First-principles data

Compound  Symmetry  Case  Theory  Calculated band gap [eV]
Ag2CuSiTe4  I-42m  +3% uniaxial strain along [001], other dimensions held  LDA  0.00